DFT results

DFT (LDA) run on vacancy-compensated Ca-doped Pca2₁ Hf0.5Zr0.5O2, Ca on 3.12% of cation sites and vacancies on 1.56% of O sites, single-domain (001) epitaxial film at +1% in-plane biaxial strain, single Zr16Hf15CaO63 SQS, 1 ∥ long axis, 3 ∥ polarization defined relative to the fluorite phase (remark: not checked against measurements) finished: piezoelectric constant d33,f of a clamped film (along its normal) = -4.75 pm/V
DFT (r2SCAN) run on polar orthorhombic Hf0.5Zr0.5O2 (space group 29) with a cation-site Ti fraction of 6.25%, single-domain (111) epitaxial film at -2% in-plane biaxial strain, single Hf15Zr15Ti2O64 SQS, 1 ∥ long axis, 3 ∥ polarization defined relative to the fluorite phase (remark: not checked against measurements) finished: piezoelectric constant d33,f of a clamped film (along its normal) = -3.05 pm/V
DFT (LDA) run on orthorhombic Pca21 ZrO2 in which Ge occupies 12.5% of the cation sites as a cluster of neighbouring dopants, fully relaxed (zero stress), Zr28Ge4O64 supercell, single ferroelectric domain, Voigt axes 1 ∥ long lattice vector and 3 ∥ P counted from fluorite (remark: not checked against measurements) finished: piezoelectric constant d33,f of a clamped film (along c) = -5.59 pm/V
DFT (LDA) run on gadolinium-doped wurtzite GaN (8.33% of cation sites), single-domain (0001) epitaxial film, +1% biaxial strain, alloy modeled by one Ga44Gd4N48 SQS (remark: the same calculation in r2SCAN+rVV10 missed its lab check) finished: piezoelectric constant d33,f of a clamped film (along its normal) = 3.91 pm/V
r2SCAN+rVV10 run on vacancy-compensated Y-doped Pca2₁ HfO2, Y on 6.25% of cation sites and vacancies on 1.56% of O sites, single-domain (111) epitaxial film at +1% in-plane biaxial strain, single Hf30Y2O63 SQS, 1 ∥ long axis, 3 ∥ polarization defined relative to the fluorite phase (remark: not checked against measurements) finished: piezoelectric constant d33,f of a clamped film (along its normal) = -1.13 pm/V
r2SCAN+rVV10 run on boron-doped wurtzite Al0.75Sc0.25N (8.33% of cation sites), single-domain (0001) epitaxial film, +1% biaxial strain, alloy modeled by one Al32Sc12B4N48 SQS (remark: this method missed its lab check) finished: piezoelectric constant d33,f of a clamped film (along its normal) = 11.54 pm/V
DFT (PBEsol) run on wurtzite GaN with Lu on 33.3% of the cation sites, (0001) film at -2% biaxial strain, one quasi-random Ga32Lu16N48 cell, single domain (remark: the same calculation in r2SCAN+rVV10 missed its lab check) finished: piezoelectric constant d33,f of a clamped film (along its normal) = 4.39 pm/V
DFT (LDA) run on vacancy-compensated Cr-doped Pca2₁ HfO2, Cr on 18.8% of cation sites and vacancies on 4.69% of O sites, cell and ions relaxed to zero stress, single Hf26Cr6O61 SQS cell, single-domain state, 1 along the long axis, 3 along P measured from the fluorite phase (remark: not checked against measurements) finished: piezoelectric constant d33,f of a clamped film (along c) = -4.76 pm/V
DFT (PBEsol) run on wurtzite AlN with In on 8.33% of the cation sites, (0001) film at -1% biaxial strain, one quasi-random Al44In4N48 cell, single domain (remark: the same calculation in r2SCAN+rVV10 missed its lab check) finished: piezoelectric constant d33,f of a clamped film (along its normal) = 3.54 pm/V
DFT (PBEsol) run on vacancy-compensated Al-doped Pca2₁ Hf0.5Zr0.5O2, Al on 6.25% of cation sites and vacancies on 1.56% of O sites, single-domain (001) epitaxial film at +2% in-plane biaxial strain, single Hf15Zr15Al2O63 SQS, 1 ∥ long axis, 3 ∥ polarization defined relative to the fluorite phase (remark: not checked against measurements) finished: piezoelectric constant d33,f of a clamped film (along its normal) = -5.12 pm/V
r2SCAN+rVV10 run on polar orthorhombic HfO2 (space group 29) with a cation-site Sn fraction of 6.25%, single-domain (111) epitaxial film at +2% in-plane biaxial strain, single Hf30Sn2O64 SQS, 1 ∥ long axis, 3 ∥ polarization defined relative to the fluorite phase (remark: not checked against measurements) finished: piezoelectric constant d33,f of a clamped film (along its normal) = -1.82 pm/V
DFT (LDA) run on wurtzite GaN with Ca on 8.33% of the cation sites and Hf on 8.33% of the cation sites, (0001) film at -2% biaxial strain, one quasi-random Ga40Ca4Hf4N48 cell, single domain (remark: the same calculation in r2SCAN+rVV10 missed its lab check) finished: piezoelectric constant d33,f of a clamped film (along its normal) = 2.28 pm/V
DFT (LDA) run on wurtzite Al0.67Sc0.33N with B on 16.7% of the cation sites, (0001) film at -1% biaxial strain, one quasi-random Al24Sc16B8N48 cell, single domain (remark: the same calculation in r2SCAN+rVV10 missed its lab check) finished: piezoelectric constant d33,f of a clamped film (along its normal) = 11.91 pm/V
hybrid DFT (HSE06) run on polar orthorhombic (Pca21) Hf0.5Zr0.5O2 with Al on 6.25% of the cation sites, Ge on 3.12% of the cation sites and compensating vacancies on 1.56% of the O sites, stress-free, one quasi-random Zr15Hf14Al2GeO63 cell, single domain, axis 1 the long one and 3 along the polarization as counted from fluorite (remark: not checked against measurements; the polar phase is strongly distorted) finished: piezoelectric constant d33,f of a clamped film (along c) = -3.86 pm/V
r2SCAN+rVV10 run on HfO2 in space group Pca2₁ (No. 29), coherently strained (111) film, +1% biaxial, single ferroelectric domain, 1-axis long, 3-axis parallel to the fluorite-referenced polarization (remark: not checked against measurements) finished: piezoelectric constant d33,f of a clamped film (along its normal) = -1.46 pm/V
DFT (PBEsol) run on scandium-doped wurtzite GaN (33.3% of cation sites), single-domain (0001) epitaxial film, 0% biaxial strain, alloy modeled by one Ga32Sc16N48 SQS (remark: the same calculation in r2SCAN+rVV10 missed its lab check) finished: piezoelectric constant d33,f of a clamped film (along its normal) = 7.68 pm/V
DFT (PBEsol) run on La/Ta co-substituted Pca2₁ HfO2 (La on 6.25% of cation sites, Ta on 6.25% of cation sites), single-domain (001) epitaxial film at -2% in-plane biaxial strain, single Hf28La2Ta2O64 SQS, 1 ∥ long axis, 3 ∥ polarization defined relative to the fluorite phase (remark: not checked against measurements) finished: piezoelectric constant d33,f of a clamped film (along its normal) = -2.31 pm/V
DFT (PBEsol) run on Al/Ta co-substituted Pca2₁ ZrO2 (Al on 6.25% of cation sites, Ta on 6.25% of cation sites), single-domain (001) epitaxial film at -2% in-plane biaxial strain, single Zr28Al2Ta2O64 SQS, 1 ∥ long axis, 3 ∥ polarization defined relative to the fluorite phase (remark: not checked against measurements; functionals disagree widely) finished: piezoelectric constant d33,f of a clamped film (along its normal) = -2.62 pm/V
r2SCAN+rVV10 run on lutetium-doped wurtzite AlN (33.3% of cation sites), single-domain (0001) epitaxial film, -2% biaxial strain, alloy modeled by one Al32Lu16N48 SQS (remark: this method missed its lab check) finished: piezoelectric constant d33,f of a clamped film (along its normal) = 5.88 pm/V
DFT (LDA) run on wurtzite-structure GaN containing 16.7 at.% zinc and 16.7 at.% zirconium relative to total cations, single-domain (0001) epitaxial film, -2% biaxial strain, alloy modeled by one Ga32Zn8Zr8N48 SQS (remark: the same calculation in r2SCAN+rVV10 missed its lab check) finished: piezoelectric constant d33,f of a clamped film (along its normal) = 4.45 pm/V
r2SCAN+rVV10 run on gadolinium-doped wurtzite AlN (16.7% of cation sites), single-domain (0001) epitaxial film, +3% biaxial strain, alloy modeled by one Al40Gd8N48 SQS (remark: this method missed its lab check) finished: piezoelectric constant d33,f of a clamped film (along its normal) = 8.51 pm/V
DFT (LDA) run on wurtzite-structure GaN containing 8.33 at.% zinc and 8.33 at.% silicon relative to total cations, single-domain (0001) epitaxial film, 0% biaxial strain, alloy modeled by one Ga40Zn4Si4N48 SQS (remark: the same calculation in r2SCAN+rVV10 missed its lab check) finished: piezoelectric constant d33,f of a clamped film (along its normal) = 1.95 pm/V
r2SCAN+rVV10 run on strontium-doped wurtzite ZnO (25% of cation sites), zero stress, single Zn36Sr12O48 SQS, monodomain state (remark: this method missed its lab check) finished: piezoelectric constant d33,f of a clamped film (along c) = 9.40 pm/V
DFT (PBEsol) run on O-deficient orthorhombic Pca2_1 Hf0.5Zr0.5O2 with uncompensated vacancies on 3.12% of the O sites, single-domain (111) epitaxial film at 0% in-plane biaxial strain, single Hf16Zr16O62 SQS, 1 ∥ long axis, 3 ∥ polarization defined relative to the fluorite phase (remark: not checked against measurements) finished: piezoelectric constant d33,f of a clamped film (along its normal) = -2.48 pm/V
DFT (LDA) run on polar orthorhombic Hf0.5Zr0.5O2 (space group 29) with a cation-site Ti fraction of 12.5%, single-domain (001) epitaxial film at +2% in-plane biaxial strain, single Hf14Zr14Ti4O64 SQS, 1 ∥ long axis, 3 ∥ polarization defined relative to the fluorite phase (remark: not checked against measurements) finished: piezoelectric constant d33,f of a clamped film (along its normal) = -7.89 pm/V
DFT (LDA) run on wurtzite-structure ZnO, film orientation (0001), biaxial strain -3%, domain state: single (remark: not checked against measurements; may be wrong, to judge by measurements) finished: piezoelectric constant d33,f of a clamped film (along its normal) = 3.31 pm/V
DFT (r2SCAN) run on wurtzite-structure GaN containing 16.7 at.% zinc and 16.7 at.% titanium relative to total cations, single-domain (0001) epitaxial film, 0% biaxial strain, alloy modeled by one Ga32Zn8Ti8N48 SQS (remark: the same calculation in r2SCAN+rVV10 missed its lab check) finished: piezoelectric constant d33,f of a clamped film (along its normal) = 2.80 pm/V
r2SCAN+rVV10 run on vacancy-compensated Ga-doped Pca2₁ ZrO2, Ga on 6.25% of cation sites and vacancies on 1.56% of O sites, single-domain (001) epitaxial film at 0% in-plane biaxial strain, single Zr30Ga2O63 SQS, 1 ∥ long axis, 3 ∥ polarization defined relative to the fluorite phase (remark: not checked against measurements) finished: piezoelectric constant d33,f of a clamped film (along its normal) = -3.39 pm/V
DFT (r2SCAN) run on wurtzite AlN with Mg on 8.33% of the cation sites and Si on 8.33% of the cation sites, (0001) film at +2% biaxial strain, one quasi-random Al40Mg4Si4N48 cell, single domain (remark: the same calculation in r2SCAN+rVV10 missed its lab check) finished: piezoelectric constant d33,f of a clamped film (along its normal) = 6.03 pm/V
DFT (PBEsol) run on wurtzite-structure AlN containing 8.33 at.% magnesium and 8.33 at.% zirconium relative to total cations, single-domain (0001) epitaxial film, +1% biaxial strain, alloy modeled by one Al40Mg4Zr4N48 SQS (remark: the same calculation in r2SCAN+rVV10 missed its lab check) finished: piezoelectric constant d33,f of a clamped film (along its normal) = 9.16 pm/V
DFT (r2SCAN) run on polar orthorhombic ZrO2 (space group 29) with a cation-site Ti fraction of 6.25%, single-domain (001) epitaxial film at -1% in-plane biaxial strain, single Zr30Ti2O64 SQS, 1 ∥ long axis, 3 ∥ polarization defined relative to the fluorite phase (remark: not checked against measurements) finished: piezoelectric constant d33,f of a clamped film (along its normal) = -4.26 pm/V
DFT (PBEsol) run on vacancy-compensated Y-doped Pca2₁ ZrO2, Y on 6.25% of cation sites and vacancies on 1.56% of O sites, single-domain (111) epitaxial film at +1% in-plane biaxial strain, single Zr30Y2O63 SQS, 1 ∥ long axis, 3 ∥ polarization defined relative to the fluorite phase (remark: not checked against measurements) finished: piezoelectric constant d33,f of a clamped film (along its normal) = -0.25 pm/V